DFT results

RbSScSe (Pc), (2,2) superlattice; r2SCAN; theoretical band-gap energy: 1.99 eV
CuIrAl10 (Pmmm), 1 + 1 superlattice; LDA; theoretical band-gap energy: 0.00 eV
Cr5Sn (Cmmm); HSE06; theoretical band-gap energy: 0.00 eV
Al3Ru2 (I4/mmm); PBEsol+DMFT; theoretical band-gap energy: 0.00 eV
Al2GaHfTiW (P2/m), (2,2) superlattice; LDA; theoretical band-gap energy: 0.00 eV
Sr2Ag4ZnGe3 (P-4m2); PBEsol; theoretical band-gap energy: 0.00 eV
AlAs3Ga2InP (Pm), (1,1) superlattice; HSE06; theoretical band-gap energy: 1.46 eV
AlScTe3 (Imm2), (1,1) superlattice; HSE06; theoretical band-gap energy: 2.20 eV